Calculated properties

GaF<sub>3</sub>(01-12) with an extra GaF<sub>3</sub> formula unit, ligand transfer F* + Si(CH3)4 → CH3* + SiF(CH3)3, which hands CH3 to the added Ga atom (originally bonded to 6 F), 2.01 nm² cell
functional: r²SCAN+rVV10
remark: this method missed its lab check on barriers; a higher saddle may lie on the way; a surface atom is also pulled from its site; the barrier may be largely the molecule's release from another site; the product has a lower form; the saddle covers only part of the step; the saddle may be that of another motion
effective barrier including desorption, defined as the largest rise from any state to a later state: 1.43 eV

(0001) surface of GaN with an Cl : top-Ga ratio of 3 : 4, ligand transfer Cl* + Hhfac → hfac* + HCl, which hands hfac to a top Ga atom (originally bonded to 3 N and 2 Cl), 1.05 nm² cell
functional: r²SCAN+rVV10
remark: this method missed its lab check on barriers; a higher saddle may lie on the way; a lower path may exist; includes a rearrangement after desorption; the polar slab has an unscreened field
effective barrier including desorption, defined as the largest rise from any state to a later state: 1.21 eV

outward diffusion of C at the TiN(100) surface, 1.4 C atoms/nm², from its most stable site up to 2.15 Å deep to that on the surface
functional: RPBE on rescaled rev-vdW-DF2 geometries
remark: not checked against measurements; a host atom moved far off its site
E<sub>a</sub> (overall, without ZPE): 0.91 eV

inward migration of atomic nitrogen at the (10-10) surface of ruthenium, the most weakly bound atom of an adsorbed layer of 4.3 N atoms/nm² (3 per cell), with the others left on the surface, from its most stable site up to 2.15 Å deep to that 2.15 to 4.3 Å deep
functional: r²SCAN+rVV10 on rescaled rev-vdW-DF2 geometries
remark: not checked against measurements
E<sub>a</sub> (overall, without ZPE): 2.29 eV

H out-diffusion at the Si/Ti-terminated TiSi(210) surface, axes b < c < a, 1.0 H atoms/nm², from its most stable site up to 2.15 Å deep to that on the surface
functional: RPBE on rescaled rev-vdW-DF2 geometries
remark: not checked against measurements
E<sub>a</sub> (overall, without ZPE): 0.38 eV

hydroxylated (0001) surface of hexagonal La<sub>2</sub>O<sub>3</sub> with 10.0 OH groups per nm², reaction O-H* + La(iPrCp)3 → O-La(iPrCp)2* + iPrCpH (first ligand exchange), 1.20 nm² cell
functional: RPBE//r²SCAN+rVV10
remark: r2SCAN+rVV10 missed its lab check on barriers; a higher saddle may lie on the way
energetic span of the reaction path, desorption included (largest rise from any state to a later one): 1.62 eV

MgF<sub>2</sub>(110), ligand transfer F* + AlCl(CH3)2 → CH3* + AlFCl(CH3), which hands CH3 to a top Mg atom (originally bonded to 5 F), 1.58 nm² cell
functional: HSE06-D3(BJ)//r²SCAN+rVV10
remark: r2SCAN+rVV10 missed its lab check on barriers; a higher saddle may lie on the way; a lower path may exist; the barrier may be largely the molecule's release from another site; the product has a lower form; the saddle may be that of another motion
effective barrier including desorption, defined as the largest rise from any state to a later state: 3.99 eV

otherwise unpassivated Ge(001)-(2×1), reaction B(C2H5)2* → BC2H5* + H* + C2H4(g) (β-hydride elimination; the group's β H atom goes to a surface Ge atom that is three or more bonds from its site) at the two atoms of one dimer (Ge-B(C2H5)2 and Ge-H), 2.56 nm² cell
functional: HSE06-D3(BJ)//r²SCAN+rVV10
remark: not checked against measurements; a spin crossing wasn't calculated; the saddle covers only part of the step
energetic span of the reaction path, desorption included (largest rise from any state to a later one): 2.62 eV

inward hopping of Cl at the Si termination of TaSi<sub>2</sub>(10-12), 1.0 Cl atoms/nm², from its most stable site on the surface to that up to 2.15 Å deep
functional: rev-vdW-DF2
remark: not checked against measurements; a host atom moved far off its site; the saddle leads to a state with a displaced host atom
E<sub>a</sub> (overall, without ZPE): 6.80 eV
shift in activation energy due to zero-point vibrations: 0 eV
frequency prefactor evaluated at 300 °C: 2.6e+12 s⁻¹

amorphous InGaZnO4 with 6.9 OH per nm², reaction O-H* + In(NMe2)3 → O-In(NMe2)2* + HNMe2 (first ligand exchange), 1.16 nm² cell
functional: rev-vdW-DF2//r²SCAN+rVV10
remark: r2SCAN+rVV10 missed its lab check on barriers; a barrierless path may exist; a higher saddle may lie on the way; a lower path may exist; one patch of a glass that a learned potential made; the path ends above the lowest product, and the step's own rise may be far lower
overall barrier for reaction and desorption, taken as the largest uphill energy difference from any earlier to any later state: 1.29 eV

inward hopping of P at the Al termination of RuAl(100), 1.4 P atoms/nm², from its most stable site on the surface to that 2.15 to 4.3 Å deep
functional: rev-vdW-DF2
remark: not checked against measurements; the saddle leads to a state with a displaced host atom
E<sub>a</sub> (overall, without ZPE): 4.12 eV
shift in activation energy due to zero-point vibrations: 0.02 eV

surface-fluorinated β-Ga<sub>2</sub>O<sub>3</sub>(010), 11.6 F nm⁻², ligand transfer F* + PCl3 → Cl* + PFCl2, which hands Cl to a top Ga atom (originally bonded to 3 F and 2 O), 1.37 nm² cell
functional: ωB97M-V//r²SCAN+rVV10
remark: r2SCAN+rVV10 missed its lab check on barriers; a more strongly bound state lies off this path; the surface is metastable, as it has a lower form
effective barrier including desorption, defined as the largest rise from any state to a later state: 0.71 eV